Calculated properties

SiO2/Si(001) under 1.5% biaxial compressive strain, Si atom (bonded to 3 Si at 2.31 to 2.37 Å; 0.0 Å from the defect's centre; 0.7 Å into the Si from the interface) at a Si dangling bond (backed by three Si, a centre of the Pb family) (charge -1; 0.7 Å into the Si from the interface) in a stack
functional: r2SCAN ΔSCF on HSE06 geometries
remark: atoms' shifts narrowly missed their lab check; one small model of the interface; the frozen core made Si's shifts 12% too large in test molecules
defect-induced shift in the Si 2p binding energy of the same atom: -1.50 eV